First-principles data

crystal	system	theory	remark	result
amorphous InGaZnO4 of low density (5.24 g/cm³)	O atom (bonded to 3 In; 3.95 Å from the defect) at interstitial H (charge +1; as a hydroxyl; nearest metals Zn at 2.5 Å, In at 2.7 Å, Ga at 3.2 Å, Ga at 3.4 Å and Zn at 3.5 Å)	r2SCAN	such values missed their lab check; a learned potential made the glass	¹⁷O quadrupolar coupling constant C_Q 4.71 MHz; ηQ 0.61
non-crystalline In–Ga–Zn oxide with [In]:[Ga]:[Zn] = 3:2:1	O atom (bonded to 3 In and 1 Ga; 2.63 Å from the defect) at an O vacancy holding one H (charge -1; as H on metal; the missing O was bonded to 2 In and 2 Ga; nearest metals In at 2.0 Å, In at 2.3 Å, Ga at 2.3 Å, Ga at 2.3 Å and In at 2.9 Å)	HSE06 on r²SCAN geometries	such values missed their lab check; a learned potential made the glass; it may ionize in a larger cell; metals trap two of the electrons, and in HSE06 such forms are almost never as stable as charge +1	¹⁷O quadrupolar coupling constant C_Q 2.28 MHz